Calculated properties

When the gas-phase dissociative electron attachment e⁻ + Hf(OEt) → Hf + OEt⁻ is calculated with PBE0-D3(BJ)//ωB97X-D3(BJ) (remark: not checked against measurements; an atom's spin-orbit lowering may be too small), the thermochemical threshold at 0 K is 3.60 eV.
When the gas-phase ion-pair formation e⁻ + BH2(OSiMe3) → BH(OSiMe3)⁺ + H⁻ + e⁻ is calculated with CCSD(T)//ωB97X-D3(BJ) (remark: not checked against measurements), the thermochemical threshold at 0 K is 9.25 eV.
We ran ωB97M-V//ωB97X-D3(BJ) on the gas-phase dissociative ionization e⁻ + WOCl4 → WCl4⁺ + O + 2 e⁻ (remark: not checked against measurements) and found that its thermochemical threshold at 0 K is 14.07 eV.
We ran B2GP-PLYP-D3(BJ)//ωB97X-D3(BJ) on the ionizing electron collision that splits a free BeF molecule to give F + Be⁺ + 2e (remark: not checked against measurements) and found that its thermochemical threshold at 0 K is 14.84 eV.
When the gas-phase dissociative electron attachment e⁻ + Se(SiMe3) → Se + SiMe3⁻ is calculated with PBE0-D3(BJ)//ωB97X-D3(BJ) (remark: not checked against measurements), the thermochemical threshold at 0 K is 2.73 eV.
When the dissociative (e,2e) ionization of gas-phase SO(OH)2 to OH⁺ and neutral SO(OH) (parent molecule: sulfurous acid) is calculated with ωB97M-V//ωB97X-D3(BJ) (remark: not checked against measurements), the thermochemical threshold at 0 K is 16.12 eV.
When the gas-phase dissociative ionization e⁻ + SnMe3I → SnMe2I + CH3⁺ + 2 e⁻ is calculated with ωB97M-V//ωB97X-D3(BJ) (remark: not checked against measurements), the thermochemical threshold at 0 K is 12.64 eV.
When the gas-phase ion-pair formation e⁻ + ZrEtCl → ZrEt⁺ (rearranged) + Cl⁻ + e⁻ is calculated with ωB97M-V//ωB97X-D3(BJ) (remark: not checked against measurements; a ground state's spin is unsure), the thermochemical threshold at 0 K is 7.46 eV.
We ran ωB97M-V//ωB97X-D3(BJ) on the gas-phase dissociative ionization e⁻ + AlH2(SH) → AlH2 + SH⁺ + 2 e⁻ (remark: not checked against measurements) and found that its thermochemical threshold at 0 K is 14.57 eV.
When the ionizing electron collision that splits a free NiO molecule to give O + Ni⁺ + 2e is calculated with PBE0-D3(BJ)//ωB97X-D3(BJ) (remark: not checked against measurements; the double hybrid and the other functionals disagree), the thermochemical threshold at 0 K is 11.41 eV.
When the gas-phase dissociative electron attachment e⁻ + CMe2 → CMe + CH3⁻ is calculated with ωB97M-V//ωB97X-D3(BJ) (remark: not checked against measurements; a ground state's spin is unsure), the thermochemical threshold at 0 K is 3.52 eV.
We ran B2GP-PLYP-D3(BJ)//ωB97X-D3(BJ) on the gas-phase ion-pair formation e⁻ + ZnMe(hmds) → ZnMe⁺ + hmds⁻ + e⁻ (hmds: bis(trimethylsilyl)amido) (remark: not checked against measurements) and found that its thermochemical threshold at 0 K is 8.79 eV.
We ran PBE0-D3(BJ)//ωB97X-D3(BJ) on the gas-phase ion-pair formation e⁻ + Ge(allyl)2 → Ge(allyl)⁺ + allyl⁻ + e⁻ (remark: not checked against measurements) and found that its thermochemical threshold at 0 K is 8.19 eV.
We ran B2GP-PLYP-D3(BJ)//ωB97X-D3(BJ) on dissociative electron attachment to gas-phase AuF3 yielding F⁻ and AuF2 (remark: not checked against measurements; an electronic state is unsure) and found that its thermochemical threshold at 0 K is -1.60 eV.
When the gas-phase electron-impact dissociative ionization PFCl + e⁻ → F⁺ + PCl + 2e⁻ is calculated with B2GP-PLYP-D3(BJ)//ωB97X-D3(BJ) (remark: not checked against measurements), the thermochemical threshold at 0 K is 22.14 eV.
We ran B2GP-PLYP-D3(BJ)//ωB97X-D3(BJ) on the gas-phase ion-pair formation e⁻ + Ru(MeCp)(NH2) → Ru(MeCp)⁺ + NH2⁻ + e⁻ (remark: not checked against measurements) and found that its thermochemical threshold at 0 K is 8.84 eV.
We ran ωB97M-V//ωB97X-D3(BJ) on the gas-phase electron-impact dissociative ionization VH3 + e⁻ → VH2⁺ (rearranged) + H + 2e⁻ (remark: not checked against measurements) and found that its thermochemical threshold at 0 K is 9.02 eV.
When the gas-phase dissociative ionization e⁻ + Zn(OMe) → Zn⁺ + OCH3 + 2 e⁻ is calculated with ωB97M-V//ωB97X-D3(BJ) (remark: not checked against measurements), the thermochemical threshold at 0 K is 10.50 eV.
When the gas-phase dissociative ionization e⁻ + nPrCHO → nPr⁺ (rearranged) + HCO + 2 e⁻ (parent molecule: butanal) is calculated with B2GP-PLYP-D3(BJ)//ωB97X-D3(BJ) (remark: this method's mean absolute error is over its lab check's limit), the thermochemical threshold at 0 K is 10.62 eV.
We ran r2SCAN-D4//ωB97X-D3(BJ) on the gas-phase dissociative electron attachment e⁻ + InCl2(SMe) → InCl(SMe) + Cl⁻ (remark: not checked against measurements) and found that its thermochemical threshold at 0 K is 0.14 eV.
When the gas-phase dissociative ionization e⁻ + BF3(OH2) → BF3⁺ + H2O + 2 e⁻ is calculated with B2GP-PLYP-D3(BJ)//ωB97X-D3(BJ) (remark: not checked against measurements), the thermochemical threshold at 0 K is 15.73 eV.
When the gas-phase electron-impact dissociative ionization NbOF + e⁻ → F⁺ + NbO + 2e⁻ is calculated with CCSD(T)//ωB97X-D3(BJ) (remark: not checked against measurements; some of this molecule's thresholds have a large triples correction), the thermochemical threshold at 0 K is 23.10 eV.
When the gas-phase dissociative electron attachment e⁻ + AuMe3 → AuMe2⁻ + CH3 is calculated with B2GP-PLYP-D3(BJ)//ωB97X-D3(BJ) (remark: not checked against measurements), the thermochemical threshold at 0 K is -0.95 eV.
We ran ωB97M-V//ωB97X-D3(BJ) on the gas-phase dissociative ionization e⁻ + CF3CH=CHF → CF3CHCF⁺ (rearranged) + H + 2 e⁻ (parent molecule: (E)-1,3,3,3-tetrafluoropropene) and found that its thermochemical threshold at 0 K is 11.71 eV.